DFT results

crystal & system & theory & remark & Δ$_r$H(298 K) [eV] \\
\hline
reaction 1/2 [RhCl(PF3)2]2(g) + 1/6 (CH3)2NNH2(g) → Rh(s) + 2 PF3(g) + 1/3 HCN(g) + HCl(g) & - & ωB97M(2) with measured sublimation enthalpies & the same calculation in ωB97M-V missed its lab check & 1.42 \\
reaction 11/2 AlH3(N(CH3)3)(g) + TaCl5(g) → Al3Ta(s) + 5/2 AlHCl2(g) + 11/2 N(CH3)3(g) + 7 H2(g) & - & ωB97M-V with measured sublimation enthalpies and rev-vdW-DF2's formation energy of the solid & this method missed its lab check & -1.59 \\
solid molybdenum formation via MoOCl$_4$(g) + 1/2 CH$_3$CH(CH$_3$)OH(g) → Mo(s) + 3/2 CO(g) + 4 HCl(g) & - & ωB97M(2) with measured sublimation enthalpies & the same calculation in ωB97M-V missed its lab check & 1.85 \\
net deposition reaction PtF$_6$ (g) + 5⁄4 Si$_2$H$_6$ (g) -> PtSi (s) + 3⁄2 SiF$_4$ (g) + 15⁄4 H$_2$ (g) & - & ωB97M(2) with measured sublimation enthalpies and rev-vdW-DF2's formation energy of the solid & the same calculation in ωB97M-V missed its lab check & -20.52 \\
net deposition reaction TaF$_5$ (g) + 13⁄4 SiH$_4$ (g) -> TaSi$_2$ (s) + 5⁄4 SiF$_4$ (g) + 13⁄2 H$_2$ (g) & - & ωB97M-V with measured sublimation enthalpies and rev-vdW-DF2's formation energy of the solid & this method missed its lab check & -3.45 \\
reaction RhCp(CO)2(g) + 2 Al(C2H5)3(g) → RhAl(s) + AlCp(g) + 6 C2H4(g) + 2 CO(g) + 3 H2(g) & - & ωB97M-V with measured sublimation enthalpies and rev-vdW-DF2's formation energy of the solid & this method missed its lab check & 3.77 \\
reaction Ir(acac)(CO)2(g) + 19/4 O2(g) → Ir(s) + 3 CO2(g) + 4 CO(g) + 7/2 H2O(g) & acac: acetylacetonate & CCSD(T) with measured sublimation enthalpies & - & -18.81 \\
reaction 3 Al(CH3CH(CH2)CH3)3(g) + Cu(P(CH3)3)Cp(g) → CuAl2(s) + Al(CH3CH(CH2)CH3)2Cp(g) + 7 CH3C(CH2)CH3(g) + P(CH3)3(g) + 7/2 H2(g) & - & ωB97M(2) with measured sublimation enthalpies and rev-vdW-DF2's formation energy of the solid & the same calculation in ωB97M-V missed its lab check & 4.23 \\
the reaction 2 Ni(acac)2(g) + SiHCl3(g) + 15 H2(g) → Ni2Si(s) + 10 C2H4(g) + 3 HCl(g) + 8 H2O(g) & acac: acetylacetonate & CCSD(T) with measured sublimation enthalpies and rev-vdW-DF2's formation energy of the solid & - & 1.12 \\
the reaction Ir(C2H4)2Cp(g) + AlCl3(g) + 2 H2(g) → IrAl(s) + CpH(g) + 2 C2H4(g) + 3 HCl(g) & - & ωB97M(2) with measured sublimation enthalpies and rev-vdW-DF2's formation energy of the solid & the same calculation in ωB97M-V missed its lab check & 2.16 \\
the reaction Ti(N(CH3)2)4(g) + 7 AlH3(N(CH3)3)(g) → Al3Ti(s) + 4 AlH2(N(CH3)2)(g) + 7 N(CH3)3(g) + 13/2 H2(g) & - & CCSD(T) with measured sublimation enthalpies and rev-vdW-DF2's formation energy of the solid & - & 2.59 \\
reaction 3 Rh(acac)(CO)2(g) + 4 SiH4(g) → Rh3Si4(s) + 3 CH3CCH(g) + 3 CH2CO(g) + 6 CO(g) + 13/2 H2(g) + 3 H2O(g) & acac: acetylacetonate & ωB97M(2) with measured sublimation enthalpies and rev-vdW-DF2's formation energy of the solid & the same calculation in ωB97M-V missed its lab check & 5.05 \\
the reaction RuCp2(g) + 2 HCHO(g) → Ru(s) + 5 C2H2(g) + 2 CO(g) + 2 H2(g) & - & ωB97M-V with measured sublimation enthalpies & this method missed its lab check & 9.68 \\
reaction 5 MoF6(g) + 13 SiH3CH3(g) → Mo5Si3(s) + 10 SiF3CH3(g) + 39/2 H2(g) + 3 CH3(g) & - & ωB97M(2) with measured sublimation enthalpies and rev-vdW-DF2's formation energy of the solid & the same calculation in ωB97M-V missed its lab check & -40.69 \\
reaction Co(acac)3(g) + AlH3(N(CH3)3)(g) → CoAl(s) + 11/2 C2H4(g) + HCN(g) + 6 CO(g) + 5 H2(g) & acac: acetylacetonate & ωB97M-V with measured sublimation enthalpies and rev-vdW-DF2's formation energy of the solid & this method missed its lab check & 9.01 \\
reaction Mo(C$_6$H$_6$)$_2$(g) + 2/3 Si$_3$H$_8$(g) → MoSi$_2$(s) + 2 C$_6$H$_6$(g) + 8/3 H$_2$(g), per Mo(C$_6$H$_6$)$_2$ consumed & - & ωB97M-V with measured sublimation enthalpies and rev-vdW-DF2's formation energy of the solid & this method missed its lab check & -4.09 \\
reaction WOCl4(g) + 4 SiH2Cl2(g) → WSi2(s) + SiCl4(g) + SiCl3OH(g) + H2(g) + 5 HCl(g) & - & ωB97M(2) with measured sublimation enthalpies and rev-vdW-DF2's formation energy of the solid & the same calculation in ωB97M-V missed its lab check & -0.58 \\
reaction NiCl2(g) + 15/4 SiH3Cl(g) → NiSi2(s) + 1/2 SiCl4(g) + 5/4 SiHCl3(g) + 5 H2(g) & - & ωB97M(2) with measured sublimation enthalpies and rev-vdW-DF2's formation energy of the solid & the same calculation in ωB97M-V missed its lab check & -4.23 \\
the reaction 2 CoCp(CO)2(g) + SiCl4(g) + 3 H2(g) → Co2Si(s) + 2 CpH(g) + 4 CO(g) + 4 HCl(g) & - & ωB97M(2) with measured sublimation enthalpies and rev-vdW-DF2's formation energy of the solid & the same calculation in ωB97M-V missed its lab check & 7.53 \\
reaction Co(acac)2(g) + 2 SiH3N(CH3)2(g) → CoSi2(s) + 4 C2H2(g) + 2 HCN(g) + 4 CO(g) + 11 H2(g) & acac: acetylacetonate & ωB97M-V with measured sublimation enthalpies and rev-vdW-DF2's formation energy of the solid & this method missed its lab check & 15.77 \\
the reaction WF6(g) + 3/2 SiH2I2(g) → W(s) + 3/2 SiF4(g) + 3 HI(g) & - & ωB97M-V with measured sublimation enthalpies & this method missed its lab check & -4.38 \\
the reaction TiF4(g) + 8 SiH3Cl(g) → TiSi2(s) + 4 SiCl2(g) + 2 SiF2(g) + 12 H2(g) & - & ωB97M-V with measured sublimation enthalpies and rev-vdW-DF2's formation energy of the solid & this method missed its lab check & 6.00 \\
the reaction NbBr5(g) + 13/2 SiH2I2(g) → NbSi2(s) + 5/4 SiBr4(g) + 13/4 SiI4(g) + 13/2 H2(g) & - & CCSD(T) with measured sublimation enthalpies and rev-vdW-DF2's formation energy of the solid & - & -3.12 \\
reaction Ni(CH2CHCH2)Cp(g) + SiH3CH3(g) → NiSi(s) + 9/5 CpH(g) + 13/5 H2(g) & - & CCSD(T) with measured sublimation enthalpies and rev-vdW-DF2's formation energy of the solid & - & -0.26 \\